BaSrZn2SiGa (P3m1), on the lattice of BaSrZn2SiSn | PBEsol | electron-phonon resistivity at 300 K: 72.2 micro-ohm cm
LuYPd4Al2 (P-6m2) | r2SCAN | electron-phonon resistivity at 300 K: 15.2 micro-ohm cm
LaMg3 (P63/mmc) | PBEsol | electron-phonon resistivity at 300 K: 115.8 micro-ohm cm
Hf2TiN2 (R-3m) | r2SCAN | electron-phonon resistivity at 300 K: 55.2 micro-ohm cm
NiCuAl2 (P-6m2) | PBEsol | electron-phonon resistivity at 300 K: 8.2 micro-ohm cm
NbTi2MoB4 (Amm2), on the lattice of NbW2MoB4 | r2SCAN | electron-phonon resistivity at 300 K: 16.0 micro-ohm cm
Sr2PtPd3 (R-3m) | r2SCAN | electron-phonon resistivity at 300 K: 25.0 micro-ohm cm
SrPdZnGa (R3m) | PBEsol | electron-phonon resistivity at 300 K: 29.4 micro-ohm cm
Hf2ZrVN2 (Pm), on the lattice of Hf2TiVN2 | r2SCAN | electron-phonon resistivity at 300 K: 34.8 micro-ohm cm
BaZn (Pm-3m) | PBEsol | electron-phonon resistivity at 300 K: 23.5 micro-ohm cm
ZrRu3B (Pm-3m), on the lattice of TaRu3B | r2SCAN | electron-phonon resistivity at 300 K: 8.8 micro-ohm cm
Rh2Ga2Ge (P-3m1) | r2SCAN | electron-phonon resistivity at 300 K: 33.6 micro-ohm cm
MoGeSi (P4/mmm) | r2SCAN (remark: doubtful) | electron-phonon resistivity at 300 K: 22.2 micro-ohm cm
Nb3Cu2 (I4/mmm), on the lattice of V3Cu2 | PBEsol | electron-phonon resistivity at 300 K: 14.3 micro-ohm cm
Sr4MgAg (P4/mmm), on the lattice of Ca4MgAg | PBEsol | electron-phonon resistivity at 300 K: 28.8 micro-ohm cm
PdNiGe (P4/nmm) | r2SCAN | electron-phonon resistivity at 300 K: 11.7 micro-ohm cm
Sc3RuAg2 (P4/mmm), on the lattice of Sc3RuPt2 | PBEsol | electron-phonon resistivity at 300 K: 12.0 micro-ohm cm
PdAg (P-6m2) | PBEsol | electron-phonon resistivity at 300 K: 3.3 micro-ohm cm
Ta5MoN6 (P-62m) | r2SCAN | electron-phonon resistivity at 300 K: 29.4 micro-ohm cm
Zr2MgIn (Pmmm), on the lattice of Zr2ZnIn | r2SCAN | electron-phonon resistivity at 300 K: 26.5 micro-ohm cm
ScRu6P4 (P-6m2) | PBEsol | electron-phonon resistivity at 300 K: 45.9 micro-ohm cm
hafnium indium carbide MAX phase | PBEsol | electron-phonon resistivity at 300 K: 11.9 micro-ohm cm; vs observed: resistivity 55 μΩ cm (211 MAX phase, 300 K)
HfTi2Al4 (I4/mmm) | PBEsol | electron-phonon resistivity at 300 K: 31.6 micro-ohm cm
RhZnCu4 (F-43m) | PBEsol | electron-phonon resistivity at 300 K: 13.9 micro-ohm cm
VSn (I4/mmm) | PBEsol | electron-phonon resistivity at 300 K: 42.5 micro-ohm cm
Ti2PtN (R-3m) | r2SCAN | electron-phonon resistivity at 300 K: 24.3 micro-ohm cm
Ti2BTe (R-3m) | r2SCAN | electron-phonon resistivity at 300 K: 38.1 micro-ohm cm
HfNb3Mo2N6 (P3m1) | PBEsol | electron-phonon resistivity at 300 K: 63.2 micro-ohm cm
Ti3ZnC2 MAX phase | PBEsol | electron-phonon resistivity at 300 K: 24.6 micro-ohm cm
Hf2MoRu (P4/mmm) | r2SCAN | electron-phonon resistivity at 300 K: 11.4 micro-ohm cm
Ba2Zn2SiAl (P-6m2), on the lattice of Ba2Zn2SiSn | r2SCAN | electron-phonon resistivity at 300 K: 66.4 micro-ohm cm
Hf4AuGaN2 (P-6m2) | PBEsol | electron-phonon resistivity at 300 K: 29.6 micro-ohm cm